BaSc2HfO6 [P4/mmm], on the lattice of BaAl2HfO6 by DFT (PBEsol) -> computed band gap 1.32 eV
Cs2CaPb2Te4 [C2/m] by HSE06 hybrid DFT -> computed band gap 1.35 eV
NaLiMoO4 [I-4] by r2SCAN meta-GGA -> computed band gap 5.00 eV
MgCl2, two-dimensional structure, strained -0.5% along both in-plane axes by HSE06 hybrid DFT -> computed band gap 7.51 eV
CdCN2 [P63/mmc] by TASK -> computed band gap 3.21 eV
NbRu4Al3 [P4/mmm] by optB88-vdW -> computed band gap 0.00 eV
Ag2ZnIn2S5 [Cm] by DFT (PBEsol) (remark: doubtful: the gap is so narrow that the bands may be crossed or inverted) -> computed band gap 0.09 eV
Li6PO5I [F-43m], under biaxial strain of +2% in the (001) plane by GW (G0W0@HSE06) -> computed band gap 8.19 eV
Ti8Fe6IrPt [I4/mmm], -3% biaxial strain in the (110) plane by r²SCAN+rVV10 -> computed band gap 0.00 eV
BeAg2GeSe4 [Ama2] by HSE06 hybrid DFT -> computed band gap 0.00 eV
MgZnGa2Al2O8 [Imm2], -1.5% biaxial (001) strain at constant perpendicular cell length by PBE0 -> computed band gap 6.38 eV
chalcopyrite AgGaSe2 [I-42d], at 2 GPa by HSE06 hybrid DFT -> computed band gap 1.51 eV; vs observed: AgGaSe2 (I-42d) at ambient pressure: band gap = 1.83 eV (direct)